- F₆PdTl [P1̄]: r2SCAN+rVV10 calculated density 6.46 g cm⁻³
- CaNb₂O₄ [Pbcm]: DFT (r2SCAN) calculated density 5.48 g cm⁻³, decomposition energy (negative if stable) -81 meV atom⁻¹, energy of cohesion 6.67 eV/atom
- As₂Sc₅Se₄ [C2/m]: r2SCAN+rVV10 calculated density 4.77 g cm⁻³, decomposition energy (negative if stable) 32 meV atom⁻¹, energy of cohesion 5.27 eV/atom, DOS at E_F 0.25 per eV per atom
- Mg₄MnSeTe₄ [I4̄]: r2SCAN+rVV10 calculated density 3.92 g cm⁻³, decomposition energy (negative if stable) 21 meV atom⁻¹, energy of cohesion 3.35 eV/atom
- In₄S₂Se₃ [C2/m]: r2SCAN+rVV10 calculated density 5.76 g cm⁻³, decomposition energy (negative if stable) 57 meV atom⁻¹, energy of cohesion 3.41 eV/atom, DOS at E_F 0.22 per eV per atom
- BaCoO₂ [P3₁21]: r2SCAN+U calculated density 5.63 g cm⁻³, decomposition energy (negative if stable) -2 meV atom⁻¹
- BiIn₃Te₂ [I4/mmm]: r2SCAN+rVV10 calculated density 7.51 g cm⁻³, decomposition energy (negative if stable) 30 meV atom⁻¹, energy of cohesion 2.86 eV/atom, DOS at E_F 0.33 per eV per atom
- Ca2Rh3P [R-3m]: DFT (r2SCAN) calculated density 6.96 g cm⁻³, decomposition energy (negative if stable) 14 meV atom⁻¹, energy of cohesion 4.76 eV/atom, DOS at E_F 0.48 per eV per atom
- perovskite HoO₃V: r2SCAN+U calculated density 7.91 g cm⁻³, decomposition energy (negative if stable) -44 meV atom⁻¹
- In5Bi2Te [I4/mcm]: r2SCAN+rVV10 calculated density 8.16 g cm⁻³, decomposition energy (negative if stable) 79 meV atom⁻¹, energy of cohesion 2.64 eV/atom, DOS at E_F 0.48 per eV per atom
- MgCr2S4 [Fd-3m]: DFT (r2SCAN) calculated density 3.23 g cm⁻³, decomposition energy (negative if stable) -23 meV atom⁻¹, energy of cohesion 4.18 eV/atom
- In₃Se₄ [Fd3̄m]: DFT (r2SCAN) calculated density 5.65 g cm⁻³, decomposition energy (negative if stable) 68 meV atom⁻¹, energy of cohesion 3.09 eV/atom, DOS at E_F 0.31 per eV per atom
- zirconium(IV) nitride [Pnma], nonmagnetic calculation: r2SCAN+rVV10 calculated density 6.67 g cm⁻³, energy of cohesion 7.12 eV/atom [expt.: Zr3N4 (cubic (c-Zr3N4), I-43d): density = 7.15 g/cm³]
- Mg3GeN3 [R-3]: DFT (r2SCAN) calculated density 3.35 g cm⁻³, decomposition energy (negative if stable) 133 meV atom⁻¹, energy of cohesion 4.02 eV/atom
- AlCo₃Fe₂ [P3̄m1]: DFT (r2SCAN) calculated density 7.66 g cm⁻³, decomposition energy (negative if stable) -1 meV atom⁻¹, energy of cohesion 4.86 eV/atom, DOS at E_F 0.15 per eV per atom
- Cu₄Si₂Zr [R3̄m]: DFT (r2SCAN) calculated density 6.96 g cm⁻³, decomposition energy (negative if stable) 38 meV atom⁻¹, energy of cohesion 4.72 eV/atom, DOS at E_F 0.29 per eV per atom